Calculated properties

crystal  space group  system  theory  remark  result
cubic Rb₂LiScCl₆  Fm-3m, no. 225  -  MACE-MPA-0 (machine-learned potential)  -  average volume per atom 26.7 A^3/atom
cubic Ti₃Ge  Pm-3m, no. 221  -  PET-OMAD-S (machine-learned potential)  without LO-TO splitting  top zone-centre optical mode 253 cm-1
rhombohedral TlVF₆  R-3m, no. 166  on the lattice of TlTaF6  DFT-LDA  without LO-TO splitting  top zone-centre optical mode 660 cm-1
LiLa2AuO2Se2  P-4m2  +1.6% biaxial strain in the (001) plane  HSE06 hybrid DFT  -  calculated direct band gap 2.116 eV
orthorhombic RuOI₂  Immm, no. 71  -  rVV10  -  average volume per atom 24.9 A^3/atom
orthorhombic In₅P₃As₂  Imm2, no. 44  -  GGA-PBEsol  without LO-TO splitting  top zone-centre optical mode 321 cm-1
tetragonal Rb₂Mg₂H₄ClF  I4/mmm, no. 139  -  r2SCAN+D4  -  ⟨ε∞⟩ 3.050; long-wavelength index of refraction (isotropic average) 1.746; birefringence (ne − no) -0.065
half-Heusler YPtSb  -  -  GGA-PBEsol  -  bulk modulus B0 110 GPa